[HSE06-D3(BJ)//r2SCAN+rVV10] Si0.5Ge0.5(100)-(2×1), with one H on each dimer atom, etch step (*Si)GeH3 + H(g) → *Si• + GeH4(g) (H• breaking the last Ge-Si back bond, from the Ge side; once the site has reacted with 2 H2), at a site with one Ge that starts bonded to H at 1.53, H at 1.53, H at 1.54 and Si at 2.40 Å, whose 2.40 Å bond breaks, 1.22 nm² cell (remark: not checked against measurements; may include the relief of strain in an etched pit; one random arrangement of the alloy): relative energy of the separated products (separated reactants = 0) = -1.14 eV, energy of the adsorbed products relative to the separated reactants = -1.51 eV, energy required to desorb the volatile reaction product = 0.37 eV
[rev-vdW-DF2 on r2SCAN+rVV10 geometries] amorphous SiOCN with 11 at.% H (Si40O40N18C10H14 model), reaction Si-C + HBr → Si-Br + H-C of one molecule with one Si-C bond, at one 2.03 Å bond picked for a low transition state, with the attacked Si bonded to 1 O, 1 N and 2 C, and the leaving C to 4 Si at angles of 99°, 115° and 116° to the bond (remark: the same calculation in r2SCAN+rVV10 missed its lab check on reaction energies; the glass is a bond-switching model): energy of reaction from the separated gas molecule and glass, negative when energetically favored = 0.15 eV
[RPBE//r2SCAN+rVV10] (0001)-oriented β-Si3N4 capped with Cl and NH at respective areal densities of 6.0 and 6.0 per nm², etch step (*N)2(*NH)SiCl + HF(g) + HF(g) → (*N)2SiClF + *NH2 + HF(g) (HF breaking the Si-N back bond (to *NH), with a second HF as the proton's relay), 1.50 nm² cell (remark: not checked against measurements; the path runs on past a lower adduct): relative energy of the separated products (separated reactants = 0) = 1.77 eV, energy of the adsorbed products relative to the separated reactants = 1.68 eV, energy required to desorb the volatile reaction product = 0.09 eV
[r2SCAN+rVV10] fluorinated (111) facet of bixbyite In2O3 carrying 3.4 F per square nanometre, ligand transfer F* + SnCl4 → Cl* + SnFCl3, which hands Cl to a top In atom (originally bonded to 3 O and 3 F), 1.78 nm² cell (remark: not checked against measurements): ΔEr from isolated reactants to desorbed products = -0.06 eV, reaction energy before product desorption, relative to the separated reactants = -1.47 eV, reaction energy of the product desorption step = 1.41 eV
[optB88-vdW//rev-vdW-DF2] Ta(CH3O)4N(ads) → Ta(CH3O)3N(ads) + CH3O(ads) on ε-TaN(10-11) (N termination) (remark: this method puts whole depositions too far uphill): ΔE of reaction with adsorbates at infinite separation = -1.17 eV
[optB88-vdW//rev-vdW-DF2] reaction Hf(CH3O)(MeCp)2(CH3)(NH2)* → Hf(CH3O)(MeCp)2(NH2)* + CH3* on Hf/N-terminated HfN(100) (remark: this method puts whole depositions too far uphill): ΔE of reaction with adsorbates at infinite separation = -1.15 eV
[RPBE//rev-vdW-DF2] reaction MoCp2* + H* → Mo(Cp)* + CpH* on Si-terminated Mo5Si3(110) (remark: this method puts whole depositions too far uphill): ΔE of reaction with adsorbates at infinite separation = -0.87 eV
[HSE06-D3(BJ)//r2SCAN+rVV10] otherwise H-saturated Ge(110), reaction CH3* + H* → CH4(g) (recombinative desorption) at two top atoms that face each other across a trough (Ge-CH3 and Ge-H), 1.36 nm² cell (remark: not checked against measurements; a state with two lone dangling bonds may have a lower, spin-polarized form): reaction energy to the separated products = 1.34 eV, pre-desorption reaction energy (to adsorbed products) = 1.21 eV, E_des (product) = 0.13 eV
[r2SCAN+rVV10] amorphous phase of Na2Si2O5, reaction Si-O + HF → Si-F + H-O of one molecule with one Si-O bond, at one 1.67 Å bond picked as typical, with the attacked Si bonded to 4 O, and the leaving O to 2 Si at an angle of 128° to the bond (remark: this method missed its lab check on reaction energies; a learned potential made the glass; other bonds change too; the search is unsure in glasses with a metal): energy of reaction from the separated gas molecule and glass, negative when energetically favored = -0.43 eV
[optB88-vdW//rev-vdW-DF2] reaction Mo(N(CH3)2)4(NH2)* + H* → Mo(N(CH3)2)3(NH2)* + HN(CH3)2* on Mo/N-terminated β-Mo2N(001) (remark: this method puts whole depositions too far uphill): ΔE of reaction with adsorbates at infinite separation = -1.02 eV
[r2SCAN+rVV10] α-cristobalite SiO2(101) with 4.9 single silanols per nm², reaction O-GaMe2* + glycol → O-GaMe(OCH2CH2OH)* + CH4 (co-reactant's ligand exchange; following O-H* + GaMe3 → O-GaMe2* + CH4; the grafted Ga is bonded to one O and one OH of the surface), 1.63 nm² cell (remark: not checked against measurements): ΔE from infinitely separated reactants to infinitely separated products = -0.79 eV, E_rxn at the preferred site among those considered (non-interacting reactants to non-interacting products) = -1.59 eV, ΔE (separated reactants → adsorbed products, before desorption) = -1.08 eV, energy cost of releasing the product molecule from the surface into the gas phase = 0.28 eV
[r2SCAN+rVV10] amorphous phase of La2Si2O7, reaction La-O + HBr → La-Br + H-O of one molecule with one La-O bond, at one 2.52 Å bond picked as typical, with the attacked La bonded to 8 O, and the leaving O to 1 Si and 3 La at angles of 96°, 113° and 125° to the bond (remark: this method missed its lab check on reaction energies; a learned potential made the glass; other bonds change too; the search is unsure in glasses with a metal; the molecule falls apart with no barrier; the attacked bond doesn't fully break): energy of reaction from the separated gas molecule and glass, negative when energetically favored = 0.62 eV